DFT results

We ran PBEsol on CaZnSi (P63/mmc) and found that its logarithmic mean energy of the phonons that couple is 15.6 meV and its product of λ and the phonons' mean square energy is 76 meV². When Li5N2H (Imm2) is calculated with r²SCAN, the calculated band gap is 1.72 eV.